Simulation summary

According to r2SCAN, a neutral yttrium vacancy (VY) in a sheet of yttrium bromide (32-atom cell) has an ionisation energy of 7.46 eV. At the HSE06 level, the monoclinic Ga3P2As (010) surface in Cc (17.5 Å film) shows an ionisation energy of 5.60 eV. According to HISS, Te substituting for Br in a sheet of RhBr3 (1 in 24) (remark: doubtful) has an ionisation energy of 7.57 eV. According to HLE17, the orthorhombic InSbSe3 (100) surface in Pnma (5.0 Å film) has an ionisation energy of 6.70 eV. At the r2SCAN level, the orthorhombic SnGe2 (001) surface in Imma (6.0 Å film, hydrogen-capped) shows an ionisation energy of 4.58 eV. According to r2SCAN, a free-standing 2D crystal of rhombohedral chromium(III) chloride (1 layer) has an ionisation energy of 7.42 eV. According to HSEsol, the orthorhombic MgZn4S4Se (100) surface in Imm2 (5.8 Å film) has an ionisation energy of 6.31 eV. At the HSE06 level, the (11-20) surface of CdZnSe2 in R3m (10.3 Å film) shows an ionisation energy of 6.29 eV. At the HSE12s level, the triclinic BaIrO5 (001) surface in P-1 (13.2 Å film) shows an ionisation energy of 5.65 eV. At the r2SCAN+D3(BJ)-ATM level, the trigonal strontium metatantalate (11-20) surface in P-31m (7.9 Å film) shows an ionisation energy of 7.84 eV. According to HSE06, the (101) surface of Ga2Te5 in I4/m (5.1 Å film) has an ionisation energy of 5.76 eV. At the LDA level, the orthorhombic CdGaNO (010) surface in Pca21 (13.8 Å film) shows an ionisation energy of 5.36 eV.